DFT results

DFT (PBEsol) gives Ca2MgP2O8 [R-3m, #166] an average ε∞ of 3.233, a n_avg (long-wavelength limit, mean over directions) of 1.798 and a double refraction (ne − no) of 0.042.
DFT (r2SCAN) predicts that HfWZr4Ti2N8 [I4/mmm, #139] has a density of states within about 0.4 eV of the Fermi energy of 0.392 states/eV per atom.
PET-OMAD-S+D3(BJ) (machine-learned potential) predicts that In2SSe2 [Cm, #8] has a mean atomic volume of 23.3 Å3/atom.
PBE+D3(BJ) predicts that Mg3Zn5O8 [Pm, #6] has a calculated widest band gap in the vicinity of the Fermi level of 1.764 eV and a calculated highest occupied to lowest unoccupied eigenvalue gap of 1.764 eV.
rev-vdW-DF2 predicts that a sheet of SnGeS2 [P21/m] (2 layers) has an electron affinity (EA) of 4.07 eV.
HSE06@PBE predicts that a sheet of Mo2S3Te [Cm] (1 layer) has a calculated Eg (direct) of 2.042 eV.
r2SCAN+D3(BJ) gives ZrSSe [C2/m] a lattice parameter a of 13.65 Å, a b-axis length of 3.727 Å, a cell parameter along the c axis of 6.450 Å, a mass density of 4.607 g/cm^3, a ⟨dNN⟩ of 2.604 Å and a conventional unit-cell parameter β of 117.3 deg.
RPBE gives Ba4Ge2Se4TeS3 [Pm, #6] (remark: doubtful: it includes the strain energy of another functional's geometry) a formation enthalpy of -1.29 eV/atom.